tetragonal W$_5$MoAl$_2$ (P$\bar{4}$m2, no. 115)
functional: BEEF-vdW
density of states N(E) averaged over approximately E$_F$ ± 0.4 eV: 0.406 states/eV per atom

rhombohedral RhMn$_3$Te$_8$ (R$\bar{3}$m, no. 166), nanosheet, 1-layer
functional: DFT-HSE06
remark: doubtful: it includes the strain energy of another functional's geometry
heat of formation: -0.3 eV per atom

Zr2InN (Cmcm), (001) surface, 6.9 Å film
functional: r2SCAN+SOC
density of states N(E) averaged over approximately E$_F$ ± 0.2 eV: 0.647 states/eV per atom

Cu3NiSe4 (P-43m)
functional: DFT-r2SCAN
cell volume per atom: 20 Å³ per atom

rhombohedral Sr$_3$Bi$_2$Se$_6$ (R$\bar{3}$m, no. 166), Ge$_{Bi}$ defect, 1-in-6 replacement
functional: rVV10
substitutional energy: 1.1 eV

YRhBi2 (P4/nmm), (100) surface, 4.5 Å film
functional: BEEF-vdW
vacuum work function: 4.2 eV

Ba6Au3Sb2As (Immm)
functional: DFT-r2SCAN
remark: doubtful
m$_e$*: 0.18 mₑ

hexagonal KScO$_2$ (P6$_3$/mmc, no. 194), (11$\bar{2}$0)-oriented surface, 4.8 Å thick
functional: DFT-HSE06
surface energy per unit area: 1.2 J/m^2